In experiments on bulk ZnS (2H, P63mc), the band gap is 3.91 eV (2 K, gap at Gamma). Within PBEsol, the (10-10) surface of wurtzite ZnS (P63mc) (13.1 Å film) is found to have a theoretical bandgap energy of 2.24 eV.
In₂GaPAs₂ (I4̄m2, no. 119) was studied in PBE, where its theoretical bandgap energy equals 0.00 eV.
Within r2SCAN, the (101) facet of titanium nickel silicide TiNiSi₄ (P4/mmm, no. 123) (9.5 Å film) is found to have a workfunction of 5.08 eV.
Within PBE, a neutral missing N atom (site 3 of 8) in GeSi₂N₄ (Pm, no. 6) (28-atom cell) (remark: doubtful) is found to have a net spin magnetisation per cell of 0.500 μB and a largest atomic spin magnetic moment of 0.077 μB.